Rb2Zn5As4 [Cmcm, #63], (100) surface plane
functional: RPBE
remark: relaxed again to a volume 10% larger than its try's
DFT (RPBE) adsorption energy for H*: 0.39 eV

LaRuSi [P4/nmm, #129], (001) surface plane
functional: RPBE
DFT (RPBE) adsorption energy for H*: -0.12 eV

Hf2ZrC3 [P-3m1, #164], (10-12) surface plane
functional: RPBE
DFT (RPBE) adsorption energy for H*: -0.477 eV

Ni3O4 [Cmmm], (201) surface
functional: RPBE
DFT (RPBE) adsorption energy for H*: -1.05 eV
CH3 adsorption energy using the revised PBE functional of Hammer, Hansen and Nørskov: 1.13 eV
RPBE-calculated ΔE_ads(H) − ΔE_ads(CH3): -2.18 eV

rocksalt titanium monocarbide, (100) surface plane
functional: RPBE
DFT (RPBE) adsorption energy for H*: -0.39 eV
OH adsorption energy using the revised PBE functional of Hammer, Hansen and Nørskov: 0.61 eV
RPBE-calculated ΔE_ads(H) − ΔE_ads(OH): -1.00 eV

gamma-nickel(II) orthosilicate, (100) surface plane
functional: RPBE
DFT (RPBE) adsorption energy for H*: -0.30 eV

YPd2Ga [Pnma, #62], (101) surface plane
functional: RPBE
DFT (RPBE) adsorption energy for H*: -0.43 eV

TiMoB [Cmcm, #63], (111) surface plane, slab: large
functional: RPBE
DFT (RPBE) adsorption energy for H*: -0.87 eV

V11Ge8 [Pnma, #62], (100) surface plane
functional: RPBE
DFT (RPBE) adsorption energy for H*: -0.74 eV

YMg4Ga2 [Cmmm, #65]
functional: RPBE
remark: −0.27 eV on another face
DFT (RPBE) adsorption energy for H*: -0.01 eV

Pb5TeO8 [P21/c, #14], (100) surface plane
functional: RPBE
remark: relaxed again to a volume 11% larger than its try's
DFT (RPBE) adsorption energy for H*: -0.13 eV

NiIrGe2 [Pmn21, #31], (101) surface plane
functional: RPBE
DFT (RPBE) adsorption energy for H*: -0.26 eV
DFT (RPBE) adsorption energy for S*: -0.91 eV
ΔE_H* − ΔE_S* (RPBE): 0.65 eV